Calculated properties

Calculations on BaH2TeO2F4 (space group No. 31) with DFT (r2SCAN) yield an electronic permittivity of 2.68, a lowest optical vibration at Γ of 55 cm⁻¹, a highest vibration at Γ, with the longitudinal shift of 3549 cm⁻¹ and a mean frequency of the polar vibrations of 127 cm⁻¹. With DFT-PBE, we obtain for CaNb2O6 (space group No. 12) a formation energy of -2.87 eV per atom. Experiment gives CaNb2O6 (Pbcn) a formation enthalpy of -2675.2 kJ/mol (298 K). Calculations on LaAcO2 (space group No. 123) with DFT (r2SCAN) yield a formation energy of -2.91 eV per atom. Calculations on α-MoSi2 with r²SCAN+rVV10 yield a width of the hyperbolic range of photon energy of 0.00 eV, a chroma C* of 6, a lightness L* of 74, a redness a* of 0.00, a yellowness b* of -6 and a least plasma energy over polarisations of 2.16 eV. With r²SCAN, of the electrons alone, we obtain for Lu2Se2ClF (space group No. 63) a birefringence of 0.525 and a refractive index of 2.162. Calculations on ZrSnH (space group No. 63) with a learned potential, on a structure that the potential relaxed and DFT didn't yield a volume by a learned potential, on a structure that it relaxed and DFT didn't of 16.64 Å³ per atom, a formation energy by a learned potential, on a structure that it relaxed and DFT didn't of -0.348 eV per atom and an energy above rivals by a learned potential, on a structure that it relaxed and DFT didn't of 216 meV per atom. With the Bethe-Salpeter equation (on r²SCAN's bands), we obtain for Na3SeF (space group No. 221) a binding energy of the lowest singlet exciton by the Bethe-Salpeter equation of 0.398 eV, a height of the first bright exciton above the lowest singlet of 0.000 meV, a total oscillator strength of the first bright exciton of 3.97 per nm³, a best-polarised oscillator strength of the first bright exciton of 4.0 per nm³ and a height of the lowest singlet exciton above the lowest triplet of 87.0 meV. Calculations on Bi2HgS4 (space group No. 12) with r²SCAN+rVV10 yield a calculated least direct gap of 1.52 eV. With r²SCAN+rVV10, we obtain for Zn2(NH2)Br3 (space group No. 7) (remark: without LO-TO splitting) a highest zone-center phonon of 3486 cm⁻¹. Calculations on CuGe2P2 (space group No. 141) (compare: mixture) with PBEsol against the same mixture yield an energy in PBEsol above the mixture of its competing phases of 51 meV per atom. Calculations on Zr5NiBi3 (space group P63/mcm) with PBEsol, Reuss's bound at 300 K yield a Reuss bulk modulus at 300 K by PBEsol of 108.4 GPa. With DFT (r2SCAN), we obtain for Na3MgIn4 (space group No. 123) a volume of 25.3 Å³ per atom.